Calculated properties

Na₄GeO₃ [Cc, #9] / r²SCAN / mean distance from the Ge site to its 3 nearest neighbours 1.846 Å
CuNa₂Ge₂O₆ [P2₁/c, #14] / GGA-PBE / mean distance from the Ge site to its 3 nearest neighbours 1.779 Å